Simulation summary

Task: estimate the r²SCAN+rVV10 result for a Cl atom (bonded to Si, and to Ti of the surface) of intact adsorbed Si2Cl6 on bare anatase TiO2(101) (coverage 0.86 per nm²) (remark: at best metastable, as a reacted form is lower).
Answer: d(Cl–Si) 2.06 angstrom, d(Cl–Ti_surf) 2.87 angstrom and Δz above the uppermost heavy atom of the adsorbate-free surface 1.9 angstrom

Q: What does LAK on r²SCAN geometries give for an O atom (bonded to 1 Ga and 3 Zn; 3.16 Å from the defect) at an O vacancy with one H 2.8 Å away (charge -1; as H on metal; the missing O was bonded to 3 Ga; the metals nearest to the vacant site are Ga at 1.5 Å, Ga at 1.6 Å, Ga at 2.5 Å, Zn at 3.3 Å and Zn at 3.7 Å) in non-crystalline Ga-Zn oxide of metal composition Ga:Zn = 1:2 (remark: such values missed their lab check; a learned potential made the glass; metals trap two of the electrons, and in HSE06 such forms are almost never as stable as charge +1)?
A: The NQCC C_Q for ¹⁷O is -1.65 MHz.

Q: What does DFT-r2SCAN give for an O atom (bonded to 3 In and 1 Ga; 2.90 Å from the defect) at an O vacancy holding one H (charge +1; as H on metal; the missing O was bonded to 2 In and 1 Ga; nearest metals Ga at 1.9 Å, In at 2.1 Å, In at 2.7 Å, In at 3.3 Å and In at 3.5 Å) in non-crystalline In-Ga oxide of metal composition In:Ga = 2:1 (remark: not checked against measurements; a learned potential made the glass; without the cell's charged background, about 0.2 eV higher per unit of positive charge; with the core hole its sign may differ)?
A: The initial-state O 1s core-level binding energy shift relative to the O average in the defect-free film is 0.30 eV and the initial-state oxygen 1s core-electron binding energy minus that of the same atom without the defect is 0.13 eV.

Task: estimate the LC-ωPBE-D3(BJ)/SMD//B3LYP-D4 result for the aqueous cleavage of the Si-Cl bond of Si(SiH3)3-Cl (a cluster model of silicon after a halogen's etch) by HF (6 further explicit waters, etchant at 1 mol/L, associative path) (remark: this method missed its lab check; no saddle was found, so a constrained structure stands in for it).
Answer: G_rel of the 1st TS (forming Si–F bond, 25 °C, zero at separated reactants) 32.0 kJ/mol and free energy of the second transition state (Si–Cl bond breaking) relative to the isolated reactants at 25 °C 12.2 kJ/mol

Q: What does RPBE on r²SCAN geometries give for Be on Ru's site in RuTi (space group Pm-3m) (remark: not checked against measurements)?
A: The dissolution energy of Be with elemental bulk Be and Ru as reference states is 1.40 eV.

Q: What does DFT-r2SCAN give for an additional F atom in a-Hf₄₁Si₁₁N₄₈ (in one cell, at the highest saddle of the easiest endless path, with nearby atoms Hf 2.04, Hf 2.20, Hf 2.27, N 2.31 Å away) (remark: a learned potential made the glass)?
A: The AIM charge of F is -0.82 e, the approximate partial volume of F is 8.1 Å3 and the largest displacement of any host atom (here Si) is 0.41 angstrom.

Q: What does transition-state theory on PBEsol with r²SCAN+rVV10's prefactor give for a single Os adatom on bare AlN(10-10) (remark: the same calculation in r2SCAN+rVV10 missed its lab check on barriers; assumes that the spin changes freely along the path; functionals disagree on its spin; the prefactor is assumed, and may be tenfold off)?
A: The single-path hopping rate in the most favorable direction at 25 °C is 29000 s⁻¹, the single-path hopping rate in the most favorable direction at 100 °C is 1.4e+06 s⁻¹, the single-path hopping rate in the most favorable direction at 250 °C is 1.2e+08 s⁻¹ and the single-path hopping rate in the most favorable direction at 400 °C is 1.4e+09 s⁻¹.

Q: What does r²SCAN-D4/SMD//B3LYP-D4 give for Y-O bond breaking by H₃PO₄(aq) in Y₂O₃ modeled as an YCl₂(H₂O)-OY(OH)₂(H₂O) cluster (extra explicit H2O: 3, etchant: 1 mol/L, path: alternative to lowest found, mechanism: metal binds incoming group first) (remark: this method missed its lab check; the metal has fewer neighbors than in many solids, so may react far more easily than its film; the metal may hold too few waters; ωB97M-V's barriers on metals are below measured ones; forms with a further bridge, which can be much lower, were left out)?
A: The Gibbs free energy barrier at 25 °C (largest rise from the reactants or any preceding minimum) is 42.2 kJ/mol.

Task: estimate the ωB97X-D3(BJ) result for the transition state of the gas-phase silylation Hf(N(CH3)2)3Cp + Si2H6 → Hf(N(CH3)2)2(SiH3)Cp + SiH3N(CH3)2 (singlet path).
Answer: d(Si–N) of the forming bond 1.85 angstrom and forming-bond Si-N Mayer BO 0.77

Q: What does rev-vdW-DF2//r²SCAN+rVV10 give for HBr adsorbed on fluorinated bixbyite In₂O₃(111) with 10.1 F per nm² (coverage 0.56 per nm², reacted: split into Br (on In) and H (on F), 1 Br-H bond opened) (remark: not checked against measurements; one of several forms of this termination; other products may be lower)?
A: The reactive adsorption energy from the gas (negative if exothermic) is -1.50 eV.

Task: estimate the HSE06 ΔSCF on r²SCAN+rVV10 geometries result for a surface O atom (bonded to 2 Al, and to Si of the adsorbate; 0.3 Å above the adsorbate-free surface's top heavy atom) beside reacted SiMe3Cl (split into C3H9Si (on O) and Cl (on Al)) on clean (1-102) face of Al₂O₃ in the alpha phase (surface concentration Γ = 0.82 nm⁻²) (remark: its lab check passed, but had no case like this; other products may be lower).
Answer: O 1s binding energy (referenced to the vacuum level of the adsorbate-free surface, calibrated to one measured line) 537.05 eV and ΔBE(O 1s) vs. the substrate peak 1.14 eV

Task: estimate the TASK result for an O vacancy near the interface of orthorhombic HfO2(100) on amorphous SiO2 (2.1 Å into the amorphous SiO2 from interface 2, at a site bonded to 2 Si) (remark: one site in one model; not converged with the cell's size; the same calculation in HSE06 missed its lab check).
Answer: ε(+2/0) − E_VBM (orthorhombic HfO₂) 0.97 eV

Task: estimate the r²SCAN ΔSCF result for an N atom (bonded to 5 Ta at 2.18 to 2.29 Å; 3.2 Å from the defect's centre; in the electrode's outer plane) at N on O's site (2.1 Å into the amorphous HfO2 from the electrode's outer plane) in a stack of amorphous HfO₂ sandwiched between TaN(001) electrodes with 4.8 additional O atoms/nm² (remark: atoms' shifts narrowly missed their lab check; one small model of the interface; the stack has a lower, rebuilt form; includes a wider rearrangement of the stack).
Answer: N 1s BE shift vs. the same atom without the defect 0.46 eV

Q: What does RPBE on r²SCAN geometries give for amorphous Pd₈₀Si₂₀ with one Pd atom replaced by Nb (site-averaged) (remark: not checked against measurements; a learned potential made the glass)?
A: The E_sub with μ_Nb and μ_Pd set to the bulk elements is 0.08 eV.

Task: estimate the r²SCAN on HSE06 geometries result for Hᵢ-Ca_Zr in monoclinic zirconia (charge 0, spin 1/2, about C1 symmetry, nucleus: O with 3 Zr at 2.11 to 2.17 Å and 1 O at 2.30 Å, 2.3 Å from the atom with the most spin) (remark: this charge is never the stable one; in a test radical the isotropic part was over 25% off the all-electron value).
Answer: ¹⁷O A_iso -66.6 MHz and ¹⁷O anisotropic HFCC A_aniso (A∥ = A_iso + 2A_aniso) -52.8 MHz

Q: What does r²SCAN + Landauer transport give for the zinc-containing Σ = 7 (321)[-111] symmetrical tilt boundary in face-centred cubic Ir (occupying Ir lattice sites, 1.21 solutes per nm²) (remark: this method missed its lab check on pure metals' clean boundaries; may not be converged)?
A: The added area-specific resistance vs. the undoped boundary is 0.006 fΩ m², the area-normalized resistance is 0.761 fΩ m², the average reflection probability R is 60.4 % and the ballistic Landauer conductance per unit area is 0.7937 ×10¹⁵ S/m².